An O atom (bonded to 1 In and 2 Ga at 1.83 to 2.24 Å) in glassy InGaZnO4 (defect-free, quenched sample 8) was studied in r2SCAN (remark: such values missed their lab check; a learned potential made the glass), where its ¹⁷O quadrupole coupling C_Q (eQV_zz/h) equals 4.66 MHz and its asymmetry ηQ of the quadrupole coupling tensor equals 0.32.
Within LAK on r2SCAN geometries, an O atom (bonded to 3 In and 1 Ga; to 2 In and 1 Ga without the defect; 2.68 Å from the defect) at interstitial H (charge -1; as H on metal; nearest metals Ga at 1.6 Å, In at 2.7 Å, Zn at 2.8 Å, In at 3.1 Å and Ga at 3.5 Å) in amorphous In-Ga-Zn oxide (In:Ga:Zn = 2:2:1) (remark: such values missed their lab check; a learned potential made the glass; usually not the lowest form at this charge; includes a lasting rearrangement of the glass) is found to have a ¹⁷O quadrupole coupling C_Q (eQV_zz/h) of 2.53 MHz.
An O atom (bonded to 2 In and 2 Zn; 2.95 Å from the defect) at interstitial H (charge -1; as a hydroxyl; nearest metals Ga at 2.2 Å, Zn at 2.2 Å, Ga at 2.5 Å, Zn at 2.6 Å and In at 3.1 Å) in amorphous In-Ga-Zn oxide (In:Ga:Zn = 4:2:3) was studied in r2SCAN (remark: such values missed their lab check; a learned potential made the glass; metals trap two of the electrons, and in HSE06 such forms are almost never as stable as charge +1; includes a lasting rearrangement of the glass), where its ¹⁷O quadrupole coupling C_Q (eQV_zz/h) equals -2.51 MHz and its asymmetry ηQ of the quadrupole coupling tensor equals 0.62.
Within HSE06 on r2SCAN geometries, an O atom (bonded to 2 In and 1 Ga; 2.76 Å from the defect) at an O vacancy holding one H (charge +1; as H on metal; the missing O was bonded to 1 In and 2 Ga; nearest metals Ga at 1.7 Å, In at 2.2 Å, Ga at 2.4 Å, Ga at 2.7 Å and Ga at 3.5 Å) in indium gallium oxide (amorphous, 3 In per 1 Ga) (remark: such values missed their lab check; a learned potential made the glass) is found to have a ¹⁷O quadrupole coupling C_Q (eQV_zz/h) of 4.95 MHz.